Simulation summary

zircon-type HfSiO4, (110)-plane biaxial strain: -2% / SevenNet-l3i5 (machine-learned potential) / lowest optical-branch frequency at the BZ center (negative for an imaginary mode): 130.8 1/cm
ordered BeS0.5Se0.5 in #122 / PET-OMAD-S+D3(BJ) (machine-learned potential) / VRH shear modulus G: 58.98 GPa / polycrystalline Young's modulus (Hill): 144.8 GPa / elastic constant C11: 143.4 GPa / elastic constant C12: 60.78 GPa / elastic constant C13: 61.35 GPa / elastic constant C33: 143.2 GPa
Rb3GaH6 in #225 / WC / electron effective mass m*: 0.33 m₀
Hf4AuGeN2 in P-6m2 / HSE06 (remark: doubtful: it includes the strain energy of another functional's geometry) / formation enthalpy: -1.1 eV per atom